Relaxed structures from a DFT study of W substituting for Co at the coincidence interface of Si-terminated CoSi2(111) with Ta-terminated WC-type TaN(0001)

They can include metastable forms and reference structures, such as a clean host or a free molecule. Learned potentials proposed many of the starting structures, and made any amorphous part.

A slab (Co34N36Si70Ta48W), relaxed in r2SCAN with the first 45 atoms held:
189
Lattice="9.3964 3.255 0 -7.5171 6.51 0 0 0 37.41" pbc="T T F"
N -0.974 2.744 13.722
N -3.788 3.32 13.722
N 6.529 3.841 13.749
N 0.934 4.908 13.749
N -1.882 5.469 13.722
N -4.71 6.039 13.749
N -0.03 0.044 13.817
N 4.682 1.687 13.768
N 1.865 2.205 13.768
N 3.722 4.386 13.768
N 2.799 7.108 13.817
N -0.016 7.635 13.817
Ta -1.312 1.146 15.223
Ta 0.571 3.227 15.17
Ta -2.215 3.844 15.227
Ta -5.002 4.412 15.223
Ta 5.255 4.995 15.17
Ta -0.329 5.974 15.223
Ta -3.073 6.565 15.17
Ta 1.574 0.55 15.258
Ta 6.261 2.263 15.258
Ta 3.423 2.759 15.314
Ta 2.434 5.465 15.258
Ta 1.544 8.184 15.473
Si -0.207 0.553 17.38
Si 5.188 3.728 17.352
Si 1.702 3.803 17.352
Si 3.328 7.006 17.38
Si -0.368 7.228 17.38
Si -4.138 7.257 17.352
Si -2.215 3.844 17.686
Co -0.345 2.753 17.779
Co 7.234 2.831 17.846
Co -5.937 5.933 17.846
Co -2.204 6.009 17.779
Co 1.456 6.023 17.846
Co 5.302 6.026 17.779
Co 3.423 2.759 18.279
Si 1.526 1.652 18.813
Si -0.294 4.922 18.784
Si 7.155 4.897 18.784
Si -4.108 4.968 18.784
Si 3.413 4.956 18.813
Si -2.187 8.18 18.813
Si 1.544 8.184 18.778
W -0.645 4.392 4.587
Ta 1.548 0.587 6.503
Ta -1.277 1.121 6.473
Ta 6.246 2.222 6.503
Ta 3.426 2.754 6.5
Ta 0.628 3.281 6.518
Ta -2.244 3.834 6.515
Ta -5.04 4.384 6.501
Ta 5.296 4.929 6.499
Ta 2.492 5.476 6.474
Ta -0.329 6.046 6.521
Ta -3.161 6.563 6.471
Ta 1.543 8.19 6.508
N -0.021 0.046 7.976
N 4.678 1.676 7.971
N 1.889 2.188 8.003
N -0.962 2.756 7.968
N 6.554 3.845 7.971
N 3.735 4.385 7.971
N 0.92 4.931 7.971
N -1.902 5.474 7.969
N -4.722 6.014 7.971
N 5.574 6.544 8
N 2.794 7.101 7.975
N -0.012 7.684 8.008
Ta 1.545 0.586 9.414
Ta -1.274 1.134 9.404
Ta 6.244 2.22 9.415
Ta 3.426 2.757 9.412
Ta 0.608 3.298 9.409
Ta -2.219 3.843 9.404
Ta -5.039 4.387 9.411
Ta 5.298 4.928 9.407
Ta 2.479 5.472 9.407
Ta -0.333 6.02 9.413
Ta -3.151 6.555 9.399
Ta 1.545 8.188 9.426
N -0.024 0.043 10.88
N 4.678 1.677 10.867
N 1.862 2.212 10.868
N -0.964 2.755 10.857
N -3.786 3.305 10.86
N 6.556 3.843 10.863
N 3.73 4.387 10.866
N 0.92 4.93 10.862
N -1.897 5.473 10.857
N -4.721 6.016 10.863
N 2.792 7.102 10.88
N -0.016 7.645 10.883
Ta 1.541 0.589 12.332
Ta -1.28 1.123 12.319
Ta 6.244 2.214 12.332
Ta 3.423 2.759 12.331
Ta 0.607 3.297 12.304
Ta -2.215 3.844 12.299
Ta -5.039 4.396 12.321
Ta 5.297 4.929 12.305
Ta 2.485 5.475 12.33
Ta -0.325 6.014 12.32
Ta -3.152 6.562 12.303
Ta 1.544 8.184 12.376
Si -0.339 2.751 20.259
Si 7.189 2.764 20.269
Si -5.972 6.008 20.269
Si -2.203 6.016 20.259
Si 1.538 6.02 20.268
Si 5.298 6.026 20.26
Si 3.424 2.762 20.471
Co -4.086 4.934 21.032
Co -0.336 4.922 21.028
Co 7.177 4.935 21.031
Co 1.544 8.186 21.038
Co 1.509 1.655 21.071
Co 3.422 4.974 21.07
Co -2.18 8.164 21.069
Si -0.362 0.58 21.847
Si -2.214 3.845 21.831
Si 1.537 3.849 21.842
Si 5.309 3.851 21.84
Si -4.093 7.093 21.847
Si -0.311 7.082 21.841
Si 3.427 7.131 21.848
Si -0.333 4.93 23.349
Si 1.547 1.676 23.381
Si -4.091 4.931 23.357
Si 3.425 4.938 23.377
Si 7.181 4.935 23.352
Si -2.206 8.185 23.377
Si 1.543 8.192 23.363
Co -0.34 0.599 24.14
Co -2.212 3.846 24.124
Co 5.305 3.848 24.125
Co 1.546 3.85 24.13
Co -4.087 7.097 24.139
Co -0.329 7.095 24.131
Co 3.421 7.11 24.142
Si -0.334 2.765 24.897
Si 3.425 2.76 24.892
Si 7.182 2.759 24.887
Si -5.974 6.022 24.891
Si -2.211 6.012 24.897
Si 1.547 6.017 24.902
Si 5.303 6.019 24.883
Si -0.334 0.608 26.446
Si -2.22 3.849 26.418
Si 1.552 3.838 26.419
Si 5.306 3.846 26.428
Si -4.075 7.094 26.443
Si -0.322 7.106 26.422
Si 3.413 7.096 26.446
Co -0.339 2.787 27.213
Co 3.426 2.761 27.193
Co 7.185 2.757 27.189
Co -5.97 6.019 27.187
Co -2.183 6.01 27.214
Co 1.532 5.997 27.216
Co 5.306 6.018 27.187
Si 1.545 1.669 27.964
Si -4.094 4.94 27.957
Si -0.329 4.929 27.981
Si 3.438 4.929 27.965
Si 7.181 4.921 27.958
Si -2.216 8.193 27.964
Si 1.557 8.185 27.961
Si -0.343 2.807 29.498
Si 3.438 2.753 29.484
Si 7.189 2.772 29.483
Si -5.967 6.017 29.49
Si -2.165 6.01 29.496
Si 1.519 5.981 29.498
Si 5.294 6.011 29.483
Co -4.038 4.976 30.25
Co 1.485 1.694 30.257
Co 3.404 4.948 30.26
Co 7.212 4.943 30.251
Co 1.565 8.121 30.254
Co -2.21 8.156 30.259
Si -0.34 0.518 30.889
Si -2.316 3.785 30.907
Si 1.656 3.78 30.915
Si 5.308 3.846 30.898
Si -4.148 7.147 30.892
Si 3.498 7.132 30.891
Si -0.327 7.225 30.915
